L21 Co₂FeSi, Nb at the Fe position, 1 in 8 by DFT (LDA) (remark: doubtful) -> spin polarization near the Fermi level -57.30 %
TaMo₂S₆, neutral Mo-site vacancy (site 1 of 2) in a sheet, 27-atom cell by DFT (PBEsol) -> WF 5.85 eV
Ca5Ag2Al in Fmmm, neutral Al vacancy, 32-atom cell by HSEsol -> density of electronic states g(E) within roughly 0.4 eV on either side of the Fermi level 0.568 states/eV per atom
Ga2AsSb in P21, (100) surface, 11.4 Å film by r2SCAN+SOC -> density of electronic states g(E) within roughly 0.2 eV on either side of the Fermi level 0.203 states/eV per atom
6R-TaS2 in R3m, Cr substituting for Ta (site 1 of 2), 1 in 8 by TM (remark: doubtful: it includes the strain energy of another functional's geometry) -> substitution energy E_sub 1.02 eV
Y₄Zr₄BiSb₃ in Amm2, no. 38 by DFT (r2SCAN) -> atomic volume 25.7 Å^3/atom
ZrRu₂Sn in P4/mmm, no. 123, neutral Sn-site vacancy, 32-atom cell by DFT (LDA) -> calculated gap between the highest occupied and lowest unoccupied levels 0.000 eV
Pb₃SSeTe in P3m1, no. 156, As at the Se position (site 2 of 2), 1 in 6 by hybrid DFT (HSE06) (remark: doubtful) -> net spin magnetization integrated over the cell 0.500 μ_B, largest on-site spin moment 0.031 μ_B
La₅Rh₂Ge in Fmmm, no. 69, neutral antisite La on the Rh sublattice, 32-atom cell, from the pure elements by r2SCAN+SOC -> E_form 2.96 eV
LaPdGa₄ in Cmcm, no. 63 by DFT (PBEsol) -> formation enthalpy -0.68 eV/atom
Pd₂CuAl in I4/mmm, no. 139 by MS0 -> density of electronic states g(E) within roughly 0.2 eV on either side of the Fermi level 0.231 states/eV per atom, mean Fermi speed 10.18 10⁵ m/s
MnFe₂Ni₃ in P4/mmm, no. 123 by MS0 -> density of electronic states g(E) within roughly 0.4 eV on either side of the Fermi level 0.699 states/eV per atom, spin polarization near the Fermi level -19.90 %, largest on-site spin moment 3.287 μ_B
Ta₃NbW₅ in Imm2, no. 44 by hybrid DFT (HSE06) -> atomic volume 16.6 Å^3/atom
tin sesquioxide in R3̄, no. 148 by r2SCAN+rVV10 -> atomic volume 16.8 Å^3/atom
21R-silicon carbide, Cd at the Si position (site 3 of 7), 4.76% Cd by DD-r2SCANH (remark: doubtful: the moment doesn't fit the electron count, so bands are partly filled on this k-mesh) -> calculated maximum bandgap in the neighbourhood of the Fermi energy 1.443 eV, calculated gap between the highest occupied and lowest unoccupied levels 0.000 eV, net spin magnetization integrated over the cell 1.776 μ_B, largest on-site spin moment 0.254 μ_B [measured: undoped SiC (21R, R3m): band gap = 2.86 eV (exciton energy gap, at 4.2 or 6 K)]
MoCr₂ in P6₃/mmc, no. 194, neutral C interstitial defect, 36-atom cell by BEEF-vdW -> density of electronic states g(E) within roughly 0.4 eV on either side of the Fermi level 1.220 states/eV per atom
In₂Ga₂BAs₅ in Cm, no. 8, neutral As-site vacancy (site 5 of 5), 50-atom cell, from the pure elements by DFT (r2SCAN) -> E_form 1.74 eV
In₃Al₂P₄As in Imm2, no. 44, (010) surface, 6.1 Å film by hybrid DFT (HSE06) -> calculated band-gap energy 0.81 eV
ordered Ga₀.₇Al₀.₃ in C2/m, no. 12 by rev-vdW-DF2 -> density of electronic states g(E) within roughly 0.2 eV on either side of the Fermi level 0.368 states/eV per atom
Sr₂PtPd₃ in R3̄m, no. 166, Zn at the Pt position, 1 in 4 by DFT (r2SCAN) -> cell parameter a 5.591 Å, c-axis lattice parameter 13.41 Å, mean dopant–neighbour distance over the 6 closest atoms 2.683 Å, per-atom volume change ΔV/V_0 0.260 %
ScZrRuIr in F4̄3m, no. 216, Hf at the Sc position, 1 in 8 by hybrid DFT (HSE06) -> substitution energy E_sub 0.43 eV
Tl2HgSe2 in Pbam, (010) surface, 17.1 Å film by DFT (PBEsol) -> CBM depth below vacuum 4.67 eV
NdZnAsO in P4/nmm, no. 129 by DFT (r2SCAN) (remark: doubtful: the cells may be in different spin or electronic states, so their differences needn't come from the stated change) -> net magnetic moment μ 0.76 μB/atom
Y3Sn7 in Cmmm, (100) surface, 8.7 Å film by DFT (PBEsol) -> WF 3.88 eV
Hf₂Ta₂C₃ in C2/m, no. 12, (001) surface, 10.6 Å film by hybrid DFT (HSE06) -> WF 3.90 eV
ordered Cs₀.₅Li₀.₅I in P4/nmm, no. 129 by hybrid DFT (HSE06) -> atomic volume 42.4 Å^3/atom
MgAc2O4 in I4/mmm by DFT (r2SCAN) -> calculated maximum bandgap in the neighbourhood of the Fermi energy 2.971 eV, calculated gap between the highest occupied and lowest unoccupied levels 2.971 eV
Li₂FeCoO₄ in Imm2, no. 44 by DFT (PBEsol) -> net magnetic moment μ 0.12 μB/atom
VNbO₄ in P2/c, no. 13, (001) surface, 7.5 Å film by hybrid DFT (HSE06) -> largest on-site spin moment 1.623 μ_B
HfSn2Se6 in P-31m, sheet, 1 layer by HSE06+D3 -> calculated band-gap energy 1.17 eV
Cd₄HgTeSSe₃ in Pm, no. 6 by B1WC -> calculated band-gap energy 0.90 eV
LiNbO3-type zinc metagermanate, Cu at the Zn position, 1 in 8 by DFT (PBEsol) -> net spin magnetization integrated over the cell 1 μ_B, largest on-site spin moment 0.627 μ_B